First-principles data

With PBEsol, we obtain for tetragonal Sc$_4$CGa$_2$ in I4/mmm, No. 139 an E$_{form}$ of -0.6 eV/atom. Calculations on trigonal Co-Ag-Cu-In compound Co$_2$AgCu$_2$In in P3m1, No. 156 with HSE06 yield a calculated E$_g$ of 0.0 eV. Calculations on trigonal Ba$_3$SSe$_2$ in P$\bar{3}$m1, No. 164 with MACE-MPA-0 (machine-learned potential) yield a bulk modulus B$_0$ of 43 GPa. With PET-MAD-S 1.6 (machine-learned potential), we obtain for CdZn2HgS4 in I-4 an E$_{form}$ of -0.8 eV/atom. With PBEsol, we obtain for hexagonal iron silicide Fe$_5$Si in P$\bar{6}$2m, No. 189 a magnetic moment per atom of 0.7 μ_B/atom. With r2SCAN, we obtain for orthorhombic Li$_2$SiS$_3$ in Cmc2$_1$, No. 36 an average volume per atom of 19 Å³/atom. With LDA, we obtain for orthorhombic In$_3$As$_2$Sb in Immm, No. 71 (+3% biaxial strain parallel to (001)) an average volume per atom of 24 Å³/atom. Calculations on orthorhombic Ni-Co-Ga compound Ni$_3$Co$_3$Ga$_2$ in Pmmm, No. 47 (+2.4% biaxial strain parallel to (001)) with PBEsol yield a density of states within about 0.2 eV of the Fermi energy of 1.132 states/eV per atom, a spin polarization near the Fermi level of -75.23 %, a max. atomic spin moment m$_s$ of 1.449 μ_B, an energy difference ΔE with respect to the unstrained lattice of 6.846 meV atom⁻¹ and an average in-plane stress (tensile positive) of 3.898 GPa.